Computed values

theta-alumina, pair made of interstitial hydrogen and an aluminum vacancy defect, charge +1, spin 3/2, on the Al site with 4 O at a mean 1.77 Å, about Cs symmetry, nucleus: Al with 6 O at 1.85 to 2.01 Å, 1.91 Å from the atom with the most spin, mean of 2 alike by hybrid DFT (HSE06) (remark: the isotropic part lacks core polarization) => isotropic ²⁷Al HFCC -7.83 MHz, ²⁷Al dipolar hyperfine coupling b (A_∥ = a_iso + 2b) 0.41 MHz
wurtzite AlN (P63mc), Hf on Al's site next to Mg on Al's site, charge +1, spin 1/2, about Cs symmetry, nucleus: Al with 4 N at 1.89 to 1.90 Å, 2.85 Å from the atom with the most spin by hybrid DFT (HSE06) (remark: the isotropic part lacks core polarization) => isotropic ²⁷Al HFCC 9.20 MHz, ²⁷Al dipolar hyperfine coupling b (A_∥ = a_iso + 2b) 0.44 MHz